DFT results

[r2SCAN+rVV10] otherwise H-covered Si(001)-2×1, reaction Si3H8(g) → SiH(SiH3)2* + H* (dissociative adsorption) at the two atoms of one dimer (bare Ge and bare Ge), 2.36 nm² cell: transition-state interatomic distance of the Si–Ge bond made in the reaction = 2.91 angstrom, transition-state interatomic distance of the H–Ge bond made in the reaction = 1.69 angstrom, R(Si-H) in the transition-state geometry, bond broken = 1.73 angstrom, lower bound on ν_imag at the transition state = 117 cm-1
[r2SCAN+rVV10] Ge(111) surface with H termination, reaction Si3H8(g) + H* → SiH3* + Si2H6(g) (exchange with a surface group; the two bonds swap partners) at a surface Ge atom, 1.25 nm² supercell: transition-state interatomic distance of the Si–Ge bond made in the reaction = 2.90 angstrom, transition-state interatomic distance of the Si–H bond made in the reaction = 1.81 angstrom, d(Si–Si) at the TS (bond cleaved) = 2.67 angstrom, R(Ge-H) in the transition-state geometry, bond broken = 2.24 angstrom, lower bound on ν_imag at the transition state = 903 cm-1